[PET-OMat-S (machine-learned potential)] VZrN2 (space group #59): atomic volume = 10.6 Å³ per atom
[MACE-MPA-0 (machine-learned potential)] Y3ScO6 (space group #164): atomic volume = 15.0 Å³ per atom
[DFT-PBE] VTaC (space group #156): atomic volume = 12.5 Å³ per atom
[rev-vdW-DF2] YGe2SbTe5 (space group #156), at 2 GPa: atomic volume = 29.0 Å³ per atom